Simulation summary

CuSnF₆ (P1̄, no. 2) (uniaxial strain ∥ [010]: -3%) was studied in PBEsol+SOC, where its magnetic moment equals 0.12 μB per atom.
In experiments on unstrained MnCo2Sn (Fm-3m), the saturation moment per atom is 1.27 μB. Within r²SCAN, L21 MnCo₂Sn (uniaxial strain ∥ [110]: +1.5%) is found to have a magnetic moment of 1.31 μB per atom.